DFT results

| Crystal | Symmetry | Case | Method | Remark | Result |
|---|---|---|---|---|---|
| HfO$_4$Zr | Pc | tungsten-vacancy pair (WHf–VHf), polar orthorhombic phase, Hf and Zr in alternate (001) planes, charge -3, spin 1/2, about C1 symmetry, nucleus: Zr with 7 O at 2.04 to 2.27 Å, 3.49 Å from the atom with the most spin | PBEsol on HSE06 geometries | - | Voronoi spin population of the atom 0.008 electrons |
| rutile (O$_2$Ti) | - | technetium on the titanium site (TcTi), charge +1, spin 1, about C2 symmetry, nucleus: Ti with 6 O at 1.93 to 1.99 Å, 3.58 Å from the atom with the most spin, mean of 2 alike | PBEsol on HSE06 geometries | - | Voronoi spin population of the atom 0.026 electrons |
| monoclinic HfO2 | P21/c | Ba on Hf's site next to W on Hf's site, charge +1, spin 1/2, about C1 symmetry, nucleus: Hf with 7 O at 1.97 to 2.62 Å, 2.25 Å from the atom with the most spin | PBEsol on HSE06 geometries | a lower, rearranged state exists | Voronoi spin population of the atom -0.010 electrons |
| 4H-SiC | P63mc | B on Si's site next to C on Si's site, 4H polytype, charge 0, spin 1/2, on the quasi-cubic site of Si and the quasi-cubic site of Si, about C1 symmetry, nucleus: C with 1 C at 1.67 Å and 3 Si at 1.92 to 1.94 Å, 2.53 Å from the atom with the most spin | r²SCAN on HSE06 geometries | - | Voronoi spin population of the atom 0.057 electrons |
| zinc-blende GaP | F-43m | Mg on Ga's site next to a vacancy of P, charge -1, spin 1/2, about Cs symmetry, nucleus: Ga with 3 P at 2.38 to 2.41 Å, with the most spin | PBEsol on HSE06 geometries | - | Voronoi spin population of the atom 0.318 electrons |
| monoclinic O$_2$Zr | P2$_1$/c | scandium on the zirconium site (ScZr), charge +1, spin 1, about C1 symmetry, nucleus: Sc with 7 O at 2.10 to 2.22 Å, part of the defect, 2.16 Å from the atom with the most spin | HSE | a lower, rearranged state exists | Voronoi spin population of the atom -0.015 electrons; PAW-sphere s spin population of the atom -0.002 electrons; p-orbital spin population in the atom's PAW sphere -0.003 electrons; d-orbital spin population in the atom's PAW sphere -0.016 electrons |
| zinc-blende AsGa | F$\bar{4}$3m | nitrogen-selenium pair (NAs–SeAs), charge 0, spin 1/2, about Cs symmetry, nucleus: Se with 4 Ga at 2.53 to 2.70 Å, part of the defect, 2.7 Å from the atom with the most spin | DD-PBE0 on HSE06 geometries | this charge is never the stable one; the cell is far too small for this state | Voronoi spin population of the atom 0.016 electrons |
| cubic carbon | Fd-3m | substitutional manganese atom, charge +1, spin 1, about C3v symmetry, nucleus: C with 4 C at 1.53 to 1.55 Å, 3.91 Å from the atom with the most spin, mean of 12 alike | r²SCAN on HSE06 geometries | - | Voronoi spin population of the atom -0.002 electrons |
| Si-I | - | germanium-tellurium pair (GeSi–TeSi), charge +1, spin 1/2, about C3v symmetry, nucleus: Si with 4 Si at 2.35 to 2.36 Å, 3.61 Å from the atom with the most spin, mean of 3 alike | PBEsol on HSE06 geometries | probably depends on the cell's size; sensitive to the k-mesh | Voronoi spin population of the atom 0.008 electrons |
| hafnon (HfO$_4$Si) | - | boron-hydrogen pair (B$_{\mathrm{Si}}$–H$_{\mathrm{i}}$), charge -1, spin 1/2, about C1 symmetry, nucleus: Si with 4 O at 1.65 to 1.69 Å, 2.49 Å from the atom with the most spin | HSE | this charge is never the stable one | Voronoi spin population of the atom 0.148 electrons; PAW-sphere s spin population of the atom 0.012 electrons; p-orbital spin population in the atom's PAW sphere 0.036 electrons; d-orbital spin population in the atom's PAW sphere 0.025 electrons |
| hexagonal GaN | - | manganese-scandium pair (MnGa–ScGa), charge +1, spin 3/2, about Cs symmetry, nucleus: Ga with 4 N at 1.93 to 1.98 Å, 3.25 Å from the atom with the most spin, mean of 2 alike | DD-PBE0 on HSE06 geometries | - | Voronoi spin population of the atom 0.006 electrons |
| wurtzite AlN | - | sulfur-titanium pair (SN–TiAl), charge +1, spin 1/2, about Cs symmetry, nucleus: Al with 4 N at 1.85 to 1.94 Å, 2.72 Å from the atom with the most spin | PBEsol on HSE06 geometries | - | Voronoi spin population of the atom 0.009 electrons |
| cubic O$_3$Y$_2$ | - | germanium-silicon pair (GeY–SiY), charge +1, spin 1/2, on the Y site with 6 O at a mean 2.28 Å and the Y site with 6 O at a mean 2.28 Å, about C1 symmetry, nucleus: Y with 6 O at 2.25 to 2.37 Å, 3.79 Å from the atom with the most spin | r²SCAN on HSE06 geometries | this charge is never the stable one | Voronoi spin population of the atom 0.007 electrons |
| sapphire (Al$_2$O$_3$) | - | interstitial tantalum (Ta$_{\mathrm{i}}$), charge +2, spin 1/2, about Ci symmetry, nucleus: Al with 6 O at 1.80 to 2.00 Å, 2.91 Å from the atom with the most spin, mean of 2 alike | r²SCAN on HSE06 geometries | this charge is never the stable one | Voronoi spin population of the atom 0.003 electrons |
| β-Si3N4 | P63/m | C on Si's site next to Ti on Si's site, charge +1, spin 1/2, about C1 symmetry, nucleus: Si with 4 N at 1.72 to 1.73 Å, 1.72 Å from the atom with the most spin, the higher in isotropic coupling's size of 2 such | r²SCAN on HSE06 geometries | - | Voronoi spin population of the atom 0.004 electrons |
| diamond-cubic Ge | - | interstitial hydrogen (H$_{\mathrm{i}}$), at the measured lattice, charge 0, spin 1/2, about D3d symmetry, nucleus: Ge with 4 Ge at 2.43 to 2.45 Å, 5.92 Å from the atom with the most spin, mean of 6 alike | DD-PBE0 on HSE06 geometries | this charge is never the stable one; probably depends on the cell's size | Voronoi spin population of the atom 0.009 electrons |